Crystal & Symmetry & Method & ε$_s$ \\
\hline
O$_2$Pu$_2$S & P$\bar{3}$m1, No. 164 & r2SCAN+U and PBEsol+U & 21.0 \\
CLi$_2$N$_2$ & I4/mmm, No. 139 & r2SCAN meta-GGA & 5.0 \\
hexagonal perovskite Ba$_3$Cr$_2$O$_9$W & - & r2SCAN+U and PBEsol+U & 18.9 \\
GeIrMgO$_6$ & P$\bar{3}$1c, No. 163 & r2SCAN and HSE06 & 18.2 \\
LiTiP2O7 & P21 & r2SCAN+U and HSE06 & 6.8 \\
MgO$_6$SiTe & P$\bar{3}$1c, No. 163 & r2SCAN meta-GGA & 9.2 \\
Ba2VOF6 & Cc & r2SCAN+U and HSE06 & 10.1 \\
ordered ZnTe$_{0.2}$Se$_{0.8}$ & R3m, No. 160 & r2SCAN meta-GGA & 9.9 \\
YTa7O19 & P-6c2 & r2SCAN meta-GGA & 38.6 \\
NaCa2IO6 & P21/c & r2SCAN meta-GGA & 10.3 \\
zinc manganese telluride (Zn$_4$MnTe$_5$) & I$\bar{4}$, No. 82 & r2SCAN+rVV10 and PBEsol+U & 11.0 \\
BGaO$_4$Sr & Pccn, No. 56 & r2SCAN meta-GGA & 7.5 \\